## Zr3Ta2C5 (space group C2/m), Na substituting for Zr (site 2 of 2), 1 in 9
DFT (PBEsol) results
density of states within about 0.4 eV of the Fermi energy: 0.214 states/eV per atom

## ordered W<sub>0.5</sub>Mo<sub>0.5</sub>SSe (space group Pm), 2D form, 2-layer stack
r²SCAN+D3(BJ) results
harmonic mean of the directional hole effective masses: 1.149 m₀